Computed values

SrZrF₆ (Cmme, #67) / r2SCAN meta-GGA / density 4.41 g/cm³ / energy above competing phases -9 meV/atom / cohesive energy 5.76 eV/atom
Sr₂NiRh₂ (Cmce, #64) / GGA-PBEsol / density 6.92 g/cm³ / energy above competing phases 40 meV/atom / states at Fermi level 0.85 per eV per atom
La₈GaSb₅ (I4̄, #82) / r²SCAN+rVV10 / density 6.62 g/cm³ / energy above competing phases 8 meV/atom / cohesive energy 4.82 eV/atom / states at Fermi level 1.05 per eV per atom
CdZrF₆ (Fm3̄m, #225) / r2SCAN meta-GGA / density 3.48 g/cm³ / energy above competing phases 37 meV/atom / cohesive energy 4.94 eV/atom
Na₂W₂O₇ (Cmc2₁, #36) / r2SCAN meta-GGA / density 6.32 g/cm³ / energy above competing phases 9 meV/atom / cohesive energy 5.78 eV/atom
CaZrMn4Si4 (P4/mmm) / r2SCAN meta-GGA / density 5.03 g/cm³ / energy above competing phases 45 meV/atom / cohesive energy 4.45 eV/atom / states at Fermi level 0.36 per eV per atom
alpha-SnS / r²SCAN+rVV10 / density 5.08 g/cm³ / energy above competing phases -91 meV/atom / cohesive energy 3.77 eV/atom [experiment: density = 5.197 g/cm³ (herzenbergite, GeS type, 298 K, X-ray diffraction), cohesive energy = 682 kJ/mol (heats of formation)]
Mg2Rh (I4/mmm) / optB86b-vdW / density 4.95 g/cm³ / energy above competing phases -13 meV/atom / states at Fermi level 0.32 per eV per atom
beta-AgVO₃ (Cm, #8) / r2SCAN meta-GGA / density 5.51 g/cm³ / energy above competing phases -11 meV/atom / cohesive energy 5.07 eV/atom [experiment: AgVO3 (orthorhombic): density = 5200 kg/m³, or 5.2 g/cm³]
CuSn₂As₃ (Cc, #9) / optB86b-vdW / density 5.62 g/cm³ / energy above competing phases 20 meV/atom / states at Fermi level 0.06 per eV per atom
Ca₂MgHgS₄ (I4̄2m, #121) / r2SCAN meta-GGA / density 3.28 g/cm³ / energy above competing phases 205 meV/atom / cohesive energy 3.77 eV/atom
thortveitite (Sc₂Si₂O₇), ISPIN = 1 / r2SCAN meta-GGA / density 3.39 g/cm³ / cohesive energy 6.83 eV/atom [experiment: Sc2Si2O7 (thortveitite, C2/m): density = 3.3 g/cm³]
Ca₂LaTaO₆ (P2₁, #4) / r2SCAN meta-GGA / density 6.04 g/cm³ / energy above competing phases -16 meV/atom / cohesive energy 6.76 eV/atom
Mn₂AlN (P6₃/mmc, #194) / r2SCAN meta-GGA / density 5.40 g/cm³ / energy above competing phases 371 meV/atom / cohesive energy 4.15 eV/atom / states at Fermi level 0.32 per eV per atom
CrTaO₄ (I4₁md, #109) / r2SCAN meta-GGA / density 7.57 g/cm³ / energy above competing phases -17 meV/atom / cohesive energy 6.64 eV/atom
Li₃CuB₃O₇ (P1̄, #2) / r2SCAN meta-GGA / density 2.81 g/cm³ / energy above competing phases 30 meV/atom / cohesive energy 5.64 eV/atom